Task: estimate the r2SCAN+rVV10 result for Zn/Hf co-substituted wurtzite GaN with cation-site fractions of 8.33% Zn and 8.33% Hf ((0001) film at +2% biaxial strain, one quasi-random Ga40Zn4Hf4N48 cell, lowest unconstrained path found for polarization reversal in 48 formula units).
Answer: volume per cation site (at the transition state) 24.26 Å³, c/a ratio (at the transition state) 1.581 and theoretical band gap (at the transition state) 1.76 eV

Q: What does r2SCAN+rVV10 give for polar orthorhombic (Pca21) HfO2 with Er on 6.25% of the cation sites and compensating vacancies on 1.56% of the O sites ((111) film at -2% biaxial strain, one quasi-random Hf30Er2O63 cell, uniform polarization reversal through the tetragonal structure) (remark: 4f levels left out)?
A: The volume per cation site (at the transition state) is 33.11 Å³ and the theoretical band gap (at the transition state) is 4.30 eV.

Task: estimate the r2SCAN+rVV10 result for rock salt Zn0.67Mg0.33O with Se on 8.33% of the anion sites (stress-free, one quasi-random Zn32Mg16O44Se4 cell).
Answer: volume per cation site 20.82 Å³

Q: What does r2SCAN+rVV10 give for Pca2₁ Hf₀.₅Zr₀.₅O₂ with La on 3.12% and P on 3.12% of the cation sites (stress-free, one quasi-random Hf15Zr15LaPO64 cell, lowest unconstrained path found for polarization reversal in 32 formula units)?
A: The volume per cation site (at the transition state) is 33.93 Å³ and the theoretical band gap (at the transition state) is 4.28 eV.

Task: estimate the r2SCAN+rVV10 result for cubic rocksalt (B1) GaN with magnesium and molybdenum substituting 25% and 8.33% of the cations, respectively (stress-free, one quasi-random Ga32Mg12Mo4N48 cell).
Answer: volume per cation site 19.39 Å³

Task: estimate the r2SCAN+rVV10 result for a zb-ZnO supercell with Na substituted at 8.33% of the cation positions and 4.17% of the O positions emptied to compensate (stress-free, one quasi-random Zn44Na4O46 cell).
Answer: volume per cation site 23.83 Å³

Task: estimate the r2SCAN+rVV10 result for antipolar orthorhombic (Pbca) Hf0.5Zr0.5O2 with La on 6.25% of the cation sites, compensating vacancies on 1.56% of the O sites and uncompensated vacancies on 3.12% of the O sites (stress-free, one quasi-random Hf15Zr15La2O61 cell).
Answer: volume per cation site 33.70 Å³

Q: What does r2SCAN+rVV10 give for wurtzite AlN with Ca on 8.33% of the cation sites and Hf on 8.33% of the cation sites ((0001) film at -2% biaxial strain, one quasi-random Al40Ca4Hf4N48 cell, lowest unconstrained path found for polarization reversal in 48 formula units)?
A: The volume per cation site (at the transition state) is 22.16 Å³, the c/a ratio (at the transition state) is 1.655 and the theoretical band gap (at the transition state) is 3.21 eV.

Q: What does r2SCAN+rVV10 give for Pca2₁ HfO₂ with Y on 12.5% and Mo on 6.25% of the cation sites (stress-free, one quasi-random Hf26Y4Mo2O64 cell, uniform polarization reversal with the polar and spacer layers swapping roles) (remark: another path to the same state is lower)?
A: The volume per cation site (at the transition state) is 35.95 Å³ and the theoretical band gap (at the transition state) is 2.37 eV.

Task: estimate the r2SCAN+rVV10 result for polar orthorhombic (Pca21) ZrO2 with Ta on 6.25% of the cation sites and N on 3.12% of the anion sites (stress-free, one quasi-random Zr30Ta2O62N2 cell, uniform polarization reversal with the polar and spacer layers swapping roles) (remark: the band's highest image may be no saddle; another path to the same state is lower).
Answer: volume per cation site (at the transition state) 36.50 Å³ and theoretical band gap (at the transition state) 4.24 eV

Task: estimate the r2SCAN+rVV10 result for Y,Gd-codoped polar orthorhombic (Pca2_1) HfO₂ with Y on 6.25% and Gd on 6.25% of the cation sites and compensating vacancies on 3.12% of the O sites (stress-free, one quasi-random Hf28Y2Gd2O62 cell, lowest unconstrained path found for polarization reversal in 32 formula units) (remark: 4f levels left out).
Answer: volume per cation site (at the transition state) 33.90 Å³ and theoretical band gap (at the transition state) 4.48 eV

Task: estimate the r2SCAN+rVV10 result for polar orthorhombic (Pca21) ZrO2 with Ca on 6.25% of the cation sites and compensating vacancies on 3.12% of the O sites ((001) film at +2% biaxial strain, one quasi-random Zr30Ca2O62 cell) (remark: the polar phase is strongly distorted).
Answer: volume per cation site 35.08 Å³, mean polar displacement of the anions from their fluorite sites 0.178 Å and mean in-plane stress (positive if tensile) 7.7 GPa

Q: What does r2SCAN+rVV10 give for wurtzite AlN with Zn on 8.33% of the cation sites and Zr on 8.33% of the cation sites ((0001) film at -3% biaxial strain, one quasi-random Al40Zn4Zr4N48 cell, uniform polarization reversal through the layered hexagonal structure)?
A: The volume per cation site (at the transition state) is 19.59 Å³, the c/a ratio (at the transition state) is 1.564 and the theoretical band gap (at the transition state) is 2.40 eV.

Q: What does r2SCAN+rVV10 give for Al₀.₇₅Sc₀.₂₅N, layered hexagonal, buckling suppressed by constraint, Zr dopant on 6.25% and compensating V_cation on 2.08% of cation sites (clamped to the wurtzite phase's (0001) plane at +1% biaxial strain, one quasi-random Al32Sc12Zr3N48 cell)?
A: The volume per cation site is 21.12 Å³, the c/a ratio is 1.347 and the mean in-plane stress (positive if tensile) is -15.5 GPa.

Q: What does r2SCAN+rVV10 give for polar orthorhombic (Pca21) ZrO2 with Al on 12.5% of the cation sites and compensating vacancies on 3.12% of the O sites, with the dopants clustered on neighbouring sites (stress-free, Zr28Al4O62 cell, uniform polarization reversal with the polar and spacer layers swapping roles)?
A: The volume per cation site (at the transition state) is 33.52 Å³ and the theoretical band gap (at the transition state) is 4.04 eV.

Task: estimate the r2SCAN+rVV10 result for Li/Ta co-substituted wurtzite GaN with cation-site fractions of 4.17% Li and 4.17% Ta (stress-free, one quasi-random Ga44Li2Ta2N48 cell).
Answer: volume per cation site 22.85 Å³, c/a ratio 1.622 and mean internal parameter u 0.3777

Q: What does r2SCAN+rVV10 give for ZrO₂ in space group Pca2₁ (No. 29) (clamped to the polar phase's (101) plane at 0% biaxial strain, in its own lowest orientation)?
A: The volume per cation site is 33.89 Å³ and the mean in-plane stress (positive if tensile) is 0.0 GPa.

Task: estimate the r2SCAN+rVV10 result for polar orthorhombic HfO₂ (space group 29) with cation-site Gd at 6.25% and compensating O vacancies on 1.56% of the O sublattice ((111) film at -1% biaxial strain, one quasi-random Hf30Gd2O63 cell, uniform polarization reversal with oxygen crossing the cation planes, through Pbcm) (remark: 4f levels left out).
Answer: volume per cation site (at the transition state) 32.67 Å³ and theoretical band gap (at the transition state) 3.81 eV

Task: estimate the r2SCAN+rVV10 result for ferroelectric Pca21-phase Hf₀.₅Zr₀.₅O₂ with uncompensated V_O (1.56% of O sites) ((111) film at -2% biaxial strain, one quasi-random Hf16Zr16O63 cell, uniform polarization reversal through the tetragonal structure).
Answer: volume per cation site (at the transition state) 33.15 Å³ and theoretical band gap (at the transition state) 1.67 eV

Q: What does r2SCAN+rVV10 give for polar orthorhombic HfO₂ (space group 29) with cation-site Mg at 3.12% and compensating O vacancies on 1.56% of the O sublattice ((001) film at +2% biaxial strain, one quasi-random Hf31MgO63 cell, uniform polarization reversal with oxygen crossing the cation planes, through Pbcm)?
A: The volume per cation site (at the transition state) is 33.01 Å³ and the theoretical band gap (at the transition state) is 3.69 eV.

Q: What does r2SCAN+rVV10 give for Be-Zr co-doped h-BN-like AlN (4.17% Be, 4.17% Zr of cation sites), constrained to be planar (stress-free, one quasi-random Al44Be2Zr2N48 cell)?
A: The volume per cation site is 19.68 Å³ and the c/a ratio is 1.270.

Q: What does r2SCAN+rVV10 give for Pca2₁ HfO₂ with Ca on 3.12% and Ta on 6.25% of the cation sites (stress-free, one quasi-random Hf29Ta2CaO64 cell, uniform polarization reversal through the tetragonal structure)?
A: The volume per cation site (at the transition state) is 33.21 Å³ and the theoretical band gap (at the transition state) is 4.42 eV.

Task: estimate the r2SCAN+rVV10 result for hexagonal wurtzite Al₀.₇₅Sc₀.₂₅N with 2.08% anion-site As doping (stress-free, one quasi-random Al36Sc12N47As cell, lowest unconstrained path found for polarization reversal in 48 formula units).
Answer: volume per cation site (at the transition state) 23.06 Å³, c/a ratio (at the transition state) 1.538 and theoretical band gap (at the transition state) 2.86 eV

Q: What does r2SCAN+rVV10 give for polar Pca2₁ ZrO₂ with cation-site V and anion-site N fractions of 3.12% and 1.56% respectively (stress-free, one quasi-random Zr31VO63N cell, uniform polarization reversal with oxygen crossing the cation planes, through Pbcm)?
A: The volume per cation site (at the transition state) is 32.91 Å³ and the theoretical band gap (at the transition state) is 2.50 eV.

Task: estimate the r2SCAN+rVV10 result for zinc blende Al0.67Sc0.33N with Zn on 8.33% of the cation sites and O on 8.33% of the anion sites (stress-free, one quasi-random Al28Sc16Zn4N44O4 cell).
Answer: volume per cation site 23.45 Å³

Task: estimate the r2SCAN+rVV10 result for Mg-Ti co-doped h-BN-like AlN (16.7% Mg, 16.7% Ti of cation sites), constrained to be planar (clamped to the wurtzite phase's (0001) plane at -3% biaxial strain, one quasi-random Al32Mg8Ti8N48 cell).
Answer: volume per cation site 18.90 Å³, c/a ratio 1.480 and mean in-plane stress (positive if tensile) -52.3 GPa

Task: estimate the r2SCAN+rVV10 result for t-phase HfO₂ (space group P42/nmc) with 3.12 cation% Ba and 3.12 cation% Mo (stress-free, one quasi-random Hf30BaMoO64 cell).
Answer: volume per cation site 33.72 Å³

Q: What does r2SCAN+rVV10 give for wurtzite GaN with Mg on 12.5% of the cation sites and Mo on 4.17% of the cation sites (stress-free, one quasi-random Ga40Mg6Mo2N48 cell, uniform polarization reversal through the layered hexagonal structure)?
A: The volume per cation site (at the transition state) is 22.45 Å³, the c/a ratio (at the transition state) is 1.390 and the theoretical band gap (at the transition state) is 1.05 eV.

Q: What does r2SCAN+rVV10 give for layered hexagonal (held flat) Zn0.67Mg0.33O with Be on 4.17% of the cation sites (stress-free, one quasi-random Zn30Mg16Be2O48 cell)?
A: The volume per cation site is 21.88 Å³ and the c/a ratio is 1.281.

Q: What does r2SCAN+rVV10 give for Pca2₁ HfO₂ with Al on 6.25% and Nb on 6.25% of the cation sites ((001) film at 0% biaxial strain, one quasi-random Hf28Al2Nb2O64 cell, uniform polarization reversal with the polar and spacer layers swapping roles)?
A: The volume per cation site (at the transition state) is 33.07 Å³ and the theoretical band gap (at the transition state) is 3.59 eV.

Task: estimate the r2SCAN+rVV10 result for Al,Gd-codoped polar orthorhombic (Pca2_1) Hf₀.₅Zr₀.₅O₂ with Al on 3.12% and Gd on 3.12% of the cation sites and compensating vacancies on 1.56% of the O sites (stress-free, one quasi-random Hf15Zr15AlGdO63 cell, uniform polarization reversal with oxygen crossing the cation planes, through Pbcm) (remark: 4f levels left out).
Answer: volume per cation site (at the transition state) 32.91 Å³ and theoretical band gap (at the transition state) 4.05 eV

Q: What does r2SCAN+rVV10 give for Si/C co-substituted wurtzite Al₀.₆₇Sc₀.₃₃N (2.08% of cation sites Si, 2.08% of anion sites C) (stress-free, one quasi-random Al31Sc16SiCN47 cell, uniform polarization reversal through the layered hexagonal structure)?
A: The volume per cation site (at the transition state) is 21.93 Å³, the c/a ratio (at the transition state) is 1.282 and the theoretical band gap (at the transition state) is 1.85 eV.